Calculations on the reaction HfCp(NMe2)3 → C11H22HfN3* + H* (by C-H scission; HfCp(NMe2)3 = (cyclopentadienyl)tris(dimethylamido)hafnium) at a full inhibitor layer of octylphosphonic acid (bound by OctPO3H2 → PC8H18O3* + ½ H2; 5.7 per nm²), less one molecule per cell, on bare Ru(0001) (1.57 nm² cell, gas at 10 Pa) with transition-state theory on rev-vdW-DF2//r²SCAN+rVV10 (remark: not checked against measurements; from a constrained structure, not a true saddle; the final products' energy is unknown; the inhibitors move aside, over an unknown barrier; the reference layer relaxed to a lower form; with estimated vibrations) yield a log10 of the net turnover frequency in s⁻¹ at 150 °C, neglecting competing reactions of -85.3, a log10 of the net turnover frequency in s⁻¹ at 250 °C, neglecting competing reactions of -70.3 and a log10 of the net turnover frequency in s⁻¹ at 350 °C, neglecting competing reactions of -60.1.
With ωB97M-V//r²SCAN+rVV10, we obtain for the reaction O-H* + HfCl4 → O-HfCl3* + HCl at a full inhibitor layer of aniline (bound by aniline + NH2* → C6H6N* + NH3; 3.8 per nm²) on monoclinic HfO2(001) (aminated, bridging NH2: 3.8 nm⁻², bridging OH: 3.8 nm⁻²) (supercell area of 1.06 nm²) (remark: not checked against measurements; the slab has a lower form) a reaction energy between isolated reactants and isolated products of -0.59 eV.
Calculations on the reaction MoCl5 → MoCl4* + Cl* at a full inhibitor layer of acetone (bound by acetone → C3H5O* + ½ H2; 3.4 per nm²) on pristine TiN(100) (10 Pa gas pressure, 1.78 nm² cell) with transition-state theory on optB88-vdW//r²SCAN+rVV10 (remark: not checked against measurements; from a constrained structure, not a true saddle; with estimated vibrations) yield a log10 of the net turnover frequency in s⁻¹ at 250 °C, neglecting competing reactions of 4.1, a log10 of the net turnover frequency in s⁻¹ at 400 °C, neglecting competing reactions of 4.1 and a log10 of the net turnover frequency in s⁻¹ at 550 °C, neglecting competing reactions of 3.8.
With transition-state theory on optB88-vdW//r²SCAN+rVV10, we obtain for the reaction Ru(tmm)(CO)3 → Ru(tmm)(CO)2* + CO* (Ru(tmm)(CO)3 = tricarbonyl(trimethylenemethane)ruthenium) at a full inhibitor layer of (dimethylamino)dimethyl(octyl)silane (bound by SiMe2(nOct)(NMe2) → SiC12H28N* + ½ H2; 1.3 per nm²) on Cu (111), bare (10 Pa gas pressure, 1.48 nm² cell) (remark: not checked against measurements; from a constrained structure, not a true saddle; the inhibitors move aside, over an unknown barrier; the product can fall back, so it assumes a further step that takes 1 s; the top may be a constrained point on the way into the layer; with estimated vibrations) a log10 of the net turnover frequency in s⁻¹ at 150 °C, neglecting competing reactions of -7.2, a log10 of the net turnover frequency in s⁻¹ at 250 °C, neglecting competing reactions of -7.5 and a log10 of the net turnover frequency in s⁻¹ at 350 °C, neglecting competing reactions of -8.4.